First-principles data

bare silicon (001) surface with a 2×1 reconstruction, band of the rock of CH3 bonded to Si (mixed with the wag of SiH2 bonded to C and Ge; 2 modes per cell) at the reacting site after the step SiH3CH3(g) → SiH2CH3* + H* (at neighbouring atoms of two dimers in one row (bare Ge and bare Ge)), cell covering 2.4 square nanometres by r²SCAN+rVV10 (remark: the product may have lower forms) -> lowest harmonic normal-mode frequency within the band 852 1/cm, highest harmonic normal-mode frequency within the band 886 1/cm